Pr2Ni7P4 (Pmn21), (001) surface plane, spin-paired calculation | DFT (r2SCAN) | surface energy per unit area: 1.4 J/m^2
Mg2HfIn3 (P4/mmm), (001) surface plane | DFT (r2SCAN) | surface energy per unit area: 0.7 J/m^2
Sr3Ta4O12 (Im-3), (211) surface plane | r2SCAN+rVV10 | surface energy per unit area: 1.7 J/m^2
Ag2GeO3 (P212121), (001) surface | DFT (r2SCAN) | surface energy per unit area: 0.8 J/m^2
Ca2Pd2Sb (Fdd2), (110) surface plane | DFT (r2SCAN) | surface energy per unit area: 0.8 J/m^2
ZrGa2Al2C4 (P-3m1), (0001) surface | DFT (r2SCAN) | surface energy per unit area: 0.5 J/m^2
face-centered cubic Pd, (111) surface plane | DFT (r2SCAN) | surface energy per unit area: 1.6 J/m^2 [lab value: Pd (fcc, Fm-3m): mean surface energy 2.1 J/m²]
TaXe8I7F56 (I4), (112) surface | r2SCAN+rVV10 | surface energy per unit area: 0.2 J/m^2